Crystal; Symmetry; Case; Theory; Result
wurtzite AlN; P63mc; B on Al's site next to Ca on Al's site, charge +1, spin 1, about C1 symmetry, nucleus: Al with 4 N at 1.86 to 1.91 Å, 4.52 Å from the atom with the most spin; HSE06; "aluminum-27 nuclear quadrupole coupling eQV_zz/h 6.75 MHz; quadrupole asymmetry parameter 0.58; Voronoi atomic spin population ρ -0.004 electrons; s-orbital spin population in the atom's PAW sphere -0.003 electrons; l = 1 component of the spin population in the atom's PAW sphere -0.006 electrons; d-projected spin magnetization within the atom's PAW sphere 0.003 electrons"
alpha-Al2O3; R-3c; Nb on Al's site, charge +1, spin 1/2, about C1 symmetry, nucleus: Al with 6 O at 1.85 to 1.98 Å, 3.59 Å from the atom with the most spin; PBEsol on HSE06 geometries; "aluminum-27 nuclear quadrupole coupling eQV_zz/h 1.66 MHz; Voronoi atomic spin population ρ 0.004 electrons"